non-crystalline In-Ga oxide of metal composition In:Ga = 1:2, In atom (bonded to 6 O; 3.81 Å from the defect) at interstitial H (charge -1; as H on metal; nearest metals Ga at 1.8 Å, In at 2.0 Å, In at 2.7 Å, Ga at 3.2 Å and In at 3.4 Å)
functional: DFT-r2SCAN
remark: such values missed their lab check, which had only other elements; a learned potential made the glass; usually not the lowest form at this charge
QCC C_Q for In-115: -94 MHz
asymmetry η<sub>Q</sub> of the quadrupole coupling tensor: 0.71

initially bare Ge(100), with buckled dimers (p(2×2)), then modified (added O: 18.8 per nm²), recoil ejection of GeO from the surface, kick along the outward normal to the group GeO as a whole with ligands that it shared with its neighbours, which has 3 Ge-O and 1 O-Ge bonds to the surface and whose Ge lies 1.11 Å below the highest atom, 1.28 nm² cell at 0 K, one trajectory after a recoil of 18.21 eV
functional: r2SCAN molecular dynamics
increase in potential energy at t = 100.11 fs: 12.61 eV
increase in potential energy at t = 134.23 fs: 12.29 eV
increase in potential energy at t = 181.9 fs: 13.10 eV

the reaction Si2H6* → SiH3SiH2* + H* on Si-terminated Mo3Si(110) precovered with 8.9 Cl per nm², 1.35 nm² cell
functional: optB88-vdW//rev-vdW-DF2
remark: the same calculation in rev-vdW-DF2 missed its lab check on clean surfaces' barriers; the layer rearranges into a higher form than its reference, and a lower one may exist; no saddle, and the path may rise further
E<sub>max</sub>(proposed path) − E(separately adsorbed products): 0.45 eV
apparent barrier along the proposed path, referenced to the gas-phase reactant: 0.90 eV

fourth transition state (TS4) of HF<sub>2</sub>⁻ attack on the Si-N bond of the silicon nitride model cluster Si(NH<sub>2</sub>)<sub>2</sub>(OH)-NHSiH<sub>3</sub> in water, 2 further explicit waters, etchant at 1 mol/L, associative path; at this point: Si-N breaks and H transfer
functional: B3LYP-D4/C-PCM
r(Si–N_leaving): 3.384 Å
abs(ν<sub>imag</sub>): 52 cm⁻¹

alpha-Al2O3 (space group R-3c), Hf on Al's site next to Si on Al's site, charge -2
functional: DFT-r2SCAN
QTAIM charge of a single Al atom 5.9 Å away from the defect centre: 2.51 e
average Bader charge of 3 O atoms 6.1 Å from the defect center: -1.65 e

gaseous InCl3(py), name: trichloro(pyridine)indium
functional: binary-encounter-Bethe (BEB) theory on G0W0 levels//ωB97X-D3(BJ)
remark: not checked against measurements
total electron-impact ionization cross section at 100 eV: 26.0 Å²
total electron-impact ionization cross section at 200 eV: 20.7 Å²
total electron-impact ionization cross section at 500 eV: 12.3 Å²
total electron-impact ionization cross section at 1000 eV: 7.46 Å²

insertion channel of the gas-phase SiHCl + AlF<sub>3</sub> reaction leading to Al(SiHClF)F<sub>2</sub>
functional: transition-state theory with Eckart tunneling on r2SCAN-D4//ωB97X-D3(BJ)
remark: the same calculation in ωB97M-V missed its lab check on rates; in ωB97M-V at 300 °C it's limited by collisions, so only an upper bound; overstated, as the saddle lies below the reactants; may be far slower at low pressure
log10 of the bimolecular rate constant in cm³/(molecule·s) at 100 °C (high-pressure limit): -9.4
log10 of the bimolecular rate constant in cm³/(molecule·s) at 200 °C (high-pressure limit): -9.4
log10 of the bimolecular rate constant in cm³/(molecule·s) at 300 °C (high-pressure limit): -9.3
log10 of the bimolecular rate constant in cm³/(molecule·s) at 400 °C (high-pressure limit): -9.3

Si2N2O, recoiling Si atom, sinoite structure, axes c < b < a, bonded to 3 N and 1 O, 200-atom cell at 0 K, kicked along [-1 0.3 -0.33], 23° from pointing at a bonded neighbour, on a line that passes 0.6 Å from the O atom 1.5 Å ahead, one trajectory after a recoil of 32.6 eV
functional: r2SCAN molecular dynamics
excess potential energy over the defect-free crystal at t = 3.76 fs: 9.39 eV
excess potential energy over the defect-free crystal at t = 5.33 fs: 12.38 eV
excess potential energy over the defect-free crystal at t = 8.01 fs: 10.19 eV
excess potential energy over the defect-free crystal at t = 11.59 fs: 12.49 eV
excess potential energy over the defect-free crystal at t = 16.57 fs: 14.69 eV
excess potential energy over the defect-free crystal at t = 24.46 fs: 18.20 eV

Fe_5 on single-layer WS<sub>2</sub>, lowest-energy structure found, unreacted with the surface
functional: DFT-PBEsol
remark: the same calculation in r2SCAN+rVV10 missed its lab check
energy released per atom when isolated adatoms aggregate into the cluster (positive if exothermic): 0.89 eV
E<sub>detach</sub> (one atom to an isolated adatom): 1.01 eV
energy per atom above the bulk-metal reference: 2.20 eV
per-atom atomization energy of the supported cluster, to free atoms and the bare surface: 3.46 eV

fluorine–oxygen-vacancy complex in the vicinity of the Ge(001)–Al<sub>2</sub>O<sub>3</sub> interface, 0.4 Å into amorphous Al<sub>2</sub>O<sub>3</sub> from interface 1, the upper Ge(001) face against Al<sub>2</sub>O<sub>3</sub>
functional: DFT-HSE06
remark: one site in one model; includes a wider rearrangement of the stack; the carrier is trapped on other atoms nearby; its rebonding leaves an atom further out short of a bond; not checked against measurements
E<sub>b</sub>(F) at constant q = -2 (vs. free F atom, E<sub>b</sub> > 0 means bound): 4.54 eV

amorphous mixed oxide of indium, gallium and zinc in the atomic proportions 5:1:6, In atom (bonded to 5 O at 2.09 to 2.18 Å), defect-free quenched configuration #5
functional: LAK on r2SCAN geometries
remark: such values missed their lab check, which had only other elements; a learned potential made the glass
QCC C_Q for In-115: 181 MHz

ordered Mg<sub>0.25</sub>Zn<sub>0.75</sub>Se (space group P-43m, cubic), P dopant on a Se site, atomically ordered alloy, growth limit most favourable to defect formation, phosphorus and selenium chemical potentials of -0.4 and -1.5 eV, respectively, measured from the elements
functional: r2SCAN with HSE06 band edges + a polaron self-interaction correction
remark: not checked against measurements
formation energy (charge 0, Fermi level at VBM): 1.18 eV

the gas-phase dissociation NbF4(NEtMe)⁻ → NbF4 + NEtMe⁻
functional: ωB97M-V//ωB97X-D3(BJ)
remark: not checked against measurements
reaction energy for dissociation at 0 K: 4.11 eV

amorphous In-Ga-Zn oxide (In:Ga:Zn = 1:1:2), In atom (bonded to 4 O; 2.62 Å from the defect) at interstitial H (charge +1; as a hydroxyl; nearest metals Ga at 2.5 Å, In at 2.6 Å, In at 2.7 Å, Ga at 2.9 Å and Zn at 3.0 Å)
functional: HSE06 on r2SCAN geometries
remark: such values missed their lab check, which had only other elements; a learned potential made the glass
QCC C_Q for In-115: -282 MHz

zinc-blende SiGe (space group F-43m), interstitial F next to interstitial O, an ordered alloy, charge 0, spin 1/2, about Cs symmetry, nucleus: O with 1 Si at 1.62 Å and 1 Ge at 1.86 Å, part of the defect, 2.61 Å from the atom with the most spin
functional: r2SCAN on HSE06 geometries
remark: this charge is never the stable one; sensitive to the k-mesh
¹⁷O C<sub>Q</sub>: -5.34 MHz
∫(ρ↑ − ρ↓) dV over the atom's Voronoi cell: 0.042 electrons

4H-SiC, C self-interstitial next to a Sc dopant on a Si site, 4H polytype, charge 0, spin 1/2, on the quasi-cubic site of Si, about Cs symmetry, nucleus: C with 1 C at 1.29 Å, 1 Si at 1.75 Å and 1 Sc at 2.18 Å, part of the defect, 1.29 Å from the atom with the most spin
functional: r2SCAN on HSE06 geometries
remark: in a test radical the isotropic part was over 25% off the all-electron value
¹³C isotropic hyperfine parameter a<sub>iso</sub>: 32.1 MHz
axial component b of the carbon-13 hyperfine tensor (A∥ = a + 2b): 22.6 MHz